According to PBEsol, Li_{Cu} (site 2 of 2) in Ag5Cu3 (Pmm2) (sublattice concentration 1/12) has a lattice parameter a of 2.822 Å, a b-axis lattice constant of 5.685 Å, a unit-cell edge length c of 7.353 Å, a ⟨dNN⟩ (dopant site, 12-fold coordination) of 2.699 Å and a ΔV/V (per-atom volumes) of 0.140 %.